DFT results

Q: What does r²SCAN+rVV10 give for a polar o-phase (Pca21) ZrO2 (010) film with 6 layers of metal ions and vacuum on both sides (polar axis along c, in-plane lattice parameters relaxed, areas refer to the as-cut cell, clean surfaces) (remark: not checked against measurements)?
A: The avg. cation Bader charge, cation layer no. 1 from surface, avg. of both faces is 2.59 e, the avg. cation Bader charge, cation layer no. 2 from surface, avg. of both faces is 2.67 e and the avg. cation Bader charge, cation layer no. 3 from surface, avg. of both faces is 2.68 e.

Task: estimate the r²SCAN+rVV10 result for a T-phase (P42/nmc) HfO2 (100) film with 3 layers of metal ions and vacuum on both sides (indexing cell: 3.6 × 3.6 × 5.2 Å, adsorbates: none) (remark: not checked against measurements; the film left that phase as it relaxed, and what it became depends on the search).
Answer: avg. cation Bader charge, cation layer no. 1 from surface, avg. of both faces 2.58 e and avg. cation Bader charge, cation layer no. 2 from surface, avg. of both faces 2.63 e

Task: estimate the r²SCAN+rVV10 result for a T-phase (P42/nmc) Hf0.5Zr0.5O2 (001) film with 6 layers of metal ions and vacuum on both sides (indices in the a, b, c = 3.6, 3.6, 5.2 Å setting, Hf/Zr alternating plane by plane, after adsorption of 1 NH3 per side per 26 Å² cell) (remark: not checked against measurements; the film left that phase as it relaxed, and what it became depends on the search).
Answer: avg. cation Bader charge, cation layer no. 1 from surface, avg. of both faces 2.60 e, avg. cation Bader charge, cation layer no. 2 from surface, avg. of both faces 2.66 e and avg. cation Bader charge, cation layer no. 3 from surface, avg. of both faces 2.66 e